Calculated properties

Within PET-OMAD-S (machine-learned potential), TaAgInSn in Pmmm is found to have a G_H of 31.59 GPa, an E_VRH of 86.71 GPa, a Poisson's ratio (Voigt–Reuss–Hill average) of 0.373, a speed of sound (longitudinal, polycrystalline) of 3.708 km/s, an aggregate shear-wave velocity V_S of 1.671 km/s and an elastic-constant Debye temperature T_D of 209.6 K. Within MACE-MPA-0 (machine-learned potential), SrPtSi3 (strontium platinum silicide) in No. 107 (external pressure of 5 GPa) is found to have a lowest optical phonon frequency at Γ (imaginary shown as negative) of 117.5 cm-1. RbKTl2Br2Cl2 in P2/m was studied in PET-MAD-S 1.6 (machine-learned potential), where its cell volume per atom equals 36 Å^3/atom. SrPtO3 (strontium platinum oxide) in No. 63 was studied in r²SCAN+D3(BJ)-ATM, where its static relative permittivity equals 12. Within HSE, the Mo-Sn compound Mo3Sn in No. 123 is found to have a lowest optical phonon frequency at Γ (imaginary shown as negative) of -129.5 cm-1. ZrSn3SSe7 in No. 156 was studied in optB88-vdW, where its cell volume per atom equals 27 Å^3/atom. Ti2Pb in Cmcm was studied in LAK, where its near-Fermi-level density of states (DOS, window half-width ≈ 0.2 eV) equals 1.138 states/eV per atom. CsCdSbCl6 in No. 149 was studied in r²SCAN, where its formation energy equals -1.4 eV atom⁻¹. Within GGA-PBEsol, ScRhTe in F-43m (+0.75% biaxial strain in the (001) plane) is found to have a cell volume per atom of 20 Å^3/atom. Within optB88-vdW, ordered LaYP0.5Sb0.5Bi in No. 10 (remark: doubtful: it includes the strain energy of another functional's geometry) is found to have a formation energy of -1.2 eV atom⁻¹. ordered In0.125Ga0.375Al0.5N in No. 160 was studied in GGA-PBEsol (remark: doubtful), where its static relative permittivity equals 10. Ba2Pd2SiGe5 in Amm2 was studied in PET-OMat-S (machine-learned potential), where its cell volume per atom equals 22 Å^3/atom. Within r²SCAN, AgZnAsO4 in No. 82 ((001) plane strained biaxially by +0.75%) is found to have a unit cell dimension a of 5.085 Å, a lattice parameter c of 7.875 Å, a calculated density of 5.090 g/cc, an average nearest-neighbor distance ⟨d_NN⟩ of 1.832 Å and a strain perpendicular to the (001) plane of -1.654 %. Rb2NaZnF6 (rubidium sodium zinc fluoride) in No. 225 (fixed K2NaZnF6 cell) was studied in WC (remark: doubtful: the average over energy may be far from the value at the Fermi level itself, and can even change the other way), where its near-Fermi-level density of states (DOS, window half-width ≈ 0.2 eV) equals 0.843 states/eV per atom. Within HSE, Ti2CuZn in I4/mmm is found to have a lowest optical phonon frequency at Γ (imaginary shown as negative) of 146.5 cm-1. Within GGA-PBEsol, ordered Ta0.5Nb0.5SbO5 in No. 38 is found to have a G_H of 25.44 GPa, an E_VRH of 68.80 GPa, a Poisson's ratio (Voigt–Reuss–Hill average) of 0.352, a speed of sound (longitudinal, polycrystalline) of 4.840 km/s and an aggregate shear-wave velocity V_S of 2.313 km/s.